Calculated properties

Q³ α-cristobalite SiO$_2$(101) surface (4.9 SiOH nm⁻²), band of the antisymmetric C-H stretch of CH3 bonded to two Al (the lower in wavenumber of 2 such; one mode per cell) at the reacting site after the step O-SiMe3* + Al2Me6 → O-Al2Me5* + SiMe4 (earlier: SiMe3(NMe2) binds at O-H and loses NMe2 as HNMe2), cell area 1.6 nm² / rev-vdW-DF2 (remark: the product may have lower forms) / average bond length for the stretching mode: 1.104 Å
otherwise hydrogen-covered silicon (110) face, band of the Si-H stretch of SiH bonded to Ge and two Si (one mode per cell) beside the reacting site before the step SiHCl3(g) → SiHCl2* + Cl* (at two bonded surface atoms (bare Ge and bare Ge)), cell area 1.3 nm² / r2SCAN+rVV10 / average bond length for the stretching mode: 1.497 Å / longitudinal interatomic force constant (Cartesian IFC) of the bond: 15.6 eV/Å²
hydroxylated (0001) surface of α-Al$_2$O$_3$ at a bridging OH coverage of 15.3 nm⁻², band of the symmetric C-H stretch of CH2 bonded to two C (one mode per cell) at the reacting site after the step Ru(chd)(CO)3 → Ru(chd)(CO)2* + CO (chd = 1,3-cyclohexadiene), cell area 1.4 nm² / rev-vdW-DF2 (remark: the product may have lower forms) / average bond length for the stretching mode: 1.107 Å
amorphous InGaZnO$_4$ with a surface OH density of 6.9 nm⁻², band of the Ga-O stretch of OH bonded to Ga (one mode per cell) at the reacting site before the step O-SiH3* + H2O → O-SiH2(OH)* + H2 (earlier: SiH3(NiPr2) binds at O-H and loses NiPr2 as HNiPr2), cell area 1.2 nm² / DFT-PBEsol (remark: one small patch, and a learned potential made the glass) / average bond length for the stretching mode: 1.827 Å
bare (0001)-oriented Ru, band of the Ta-Cl stretch of Cl bonded to Ta (one mode per cell) at the reacting site after the step TaCl5 → TaCl4* + Cl*, cell area 1.0 nm² / DFT-PBEsol (remark: the product may have lower forms) / average bond length for the stretching mode: 2.291 Å
saturated AlN(10$\bar{1}$0) with one Al–OH bond per topmost Al and one N–H bond per topmost N, band of the Al-O stretch of OH bonded to Al (2 modes per cell) at the reacting site after the step O-H* + HfCl4 → O-HfCl3* + HCl, cell area 0.9 nm² / DFT-PBEsol (remark: the product may have lower forms) / average bond length for the stretching mode: 1.737 Å
bare β-Si3N4(0001), band of the C-H stretch of CH3 bonded to Si (the higher in wavenumber of 2 such; one mode per cell) at the reacting site after the step SiMe3(NMe2) → SiMe3* + NMe2*, 1.5 nm² cell / r2SCAN+rVV10 (remark: the product may have lower forms) / average bond length for the stretching mode: 1.089 Å / longitudinal interatomic force constant (Cartesian IFC) of the bond: 31.2 eV/Å²
bare (110)-oriented Mo, band of the antisymmetric Mo-N stretch of NH bonded to three Mo (the higher in wavenumber of 2 such; one mode per cell) at the reacting site after the step NH2* → NH* + H* (earlier: NH2 is adsorbed alone), cell area 1.1 nm² / rev-vdW-DF2 (remark: the product may have lower forms) / average bond length for the stretching mode: 2.099 Å
hydroxylated m-HfO$_2$($\bar{1}$11) (2.3 terminal OH and 2.3 μ-OH per nm²), band of the O-H stretch of hydrogen-bonded OH bonded to two Hf (the lower in wavenumber of 2 such; one mode per cell) at the reacting site after the step O-H* + MoOCl4 → O-MoOCl3* + HCl, cell area 1.3 nm² / rev-vdW-DF2 (remark: other bonds also changed, which the equation doesn't show; the product may have lower forms) / average bond length for the stretching mode: 0.994 Å
bare GaN(10$\bar{1}$0), band of the Hf-N stretch of N bonded to two C and Hf (mixed with the rock of CH3 bonded to N; one mode per cell) at the reacting site after the step Hf(NMe2)4 → Hf(NMe2)3* + NMe2*, cell area 1.0 nm² / r2SCAN+rVV10 (remark: the product may have lower forms) / average bond length for the stretching mode: 2.067 Å / longitudinal interatomic force constant (Cartesian IFC) of the bond: 14.5 eV/Å² / proportion of the band due to the named motion: 39 %
bare (111)-oriented Rh, band of the antisymmetric C-H stretch of CH2 bonded to C and Rh (one mode per cell) at the reacting site after the step ZnEt2 → ZnEt* + Et*, cell area 1.0 nm² / r2SCAN+rVV10 (remark: the product may have lower forms) / average bond length for the stretching mode: 1.097 Å / longitudinal interatomic force constant (Cartesian IFC) of the bond: 29.0 eV/Å²
bare (111)-oriented Cu, band of the symmetric Cu-O stretch of O bonded to three Cu (mixed with the antisymmetric Ru-O stretch of O bonded to three Cu and Ru; one mode per cell) at the reacting site after the step RuO4 → RuO3* + O*, cell area 0.9 nm² / r2SCAN+rVV10 (remark: the product may have lower forms) / average bond length for the stretching mode: 1.867 Å / longitudinal interatomic force constant (Cartesian IFC) of the bond: 9.5 eV/Å² / proportion of the band due to the named motion: 70 %
(0001)-oriented hexagonal La$_2$O$_3$ with a hydroxylated surface (OH coverage: 10.0 nm⁻²), band of the O-H stretch of weakly hydrogen-bonded OH bonded to Hf and two La (one mode per cell) at the reacting site after the step O-HfCl3* + H2O → O-HfCl2(OH)* + HCl (earlier: HfCl4 binds at O-H and loses Cl as HCl), cell area 1.2 nm² / r2SCAN+rVV10 (remark: one of several forms of this termination; the product may have lower forms) / average bond length for the stretching mode: 0.968 Å / longitudinal interatomic force constant (Cartesian IFC) of the bond: 46.8 eV/Å² / hydrogen-bonding distance r(H···Cl): 2.67 Å